Calculated properties

the Cs2CaF4 (001) surface (space group #139) (14.7 Å film) was studied in vdW-DF3-opt2, where its surface energy equals 0.23 J/m². the In2GaAlS6 (110) surface (space group #15) (8.3 Å film) was studied in DFT-PBEsol, where its surface energy equals 0.49 J/m². the YbB12 (001) surface (space group #225) (11.2 Å film) was studied in r2SCAN+SOC (remark: doubtful: it includes the strain energy of another functional's geometry), where its surface energy equals 3.86 J/m². The (010) surface of Cu2CdGeSSe3 (space group Cm) (8.0 Å film) was studied in BEEF-vdW (remark: doubtful: it includes the strain energy of another functional's geometry), where its surface energy equals 0.44 J/m². the Y3Te2S2 (001) surface (space group #12) (7.2 Å film) was studied in r2SCAN+rVV10, where its surface energy equals 0.55 J/m². the NbVN2 (100) surface (space group #44) (7.1 Å film) was studied in DFT-r2SCAN (remark: doubtful: it includes the strain energy of another functional's geometry), where its surface energy equals 2.98 J/m². the C14 Laves phase UNi2 (10-10) surface (8.4 Å film) was studied in SevenNet-0 (machine-learned potential), where its surface energy equals 1.68 J/m². The (010) surface of Co6Ni3Cu (space group Amm2) (12.3 Å film) was studied in EAM (force field), where its surface energy equals 2.19 J/m².